First-principles data

Compound  Symmetry  Method  Real part of the dielectric function at 633 nm  ε_2 at 633 nm
CuV2Ti  P4mm, No. 99  r2SCAN  2.6  26